Computed values

## AlN, boron–nitrogen defect pair (B<sub>Al</sub>–N<sub>i</sub>), charge 0, spin 1/2, about Cs symmetry, nucleus: N with 1 N at 1.36 Å and 3 Al at 1.88 to 1.94 Å, 1.36 Å from the atom with the most spin
r2SCAN on HSE06 geometries results
remark: in a test radical the isotropic part was over 25% off the all-electron value
¹⁴N isotropic hyperfine coupling constant: 12.3 MHz
nitrogen-14 anisotropic hyperfine parameter (A∥ − a)/2: 13.3 MHz